When Cd₂STe₃Zn₂ (space group Pm) is calculated with r2SCAN, the unit cell dimension a is 7.142 Å, the lattice constant b is 4.350 Å and the lattice constant c is 7.536 Å.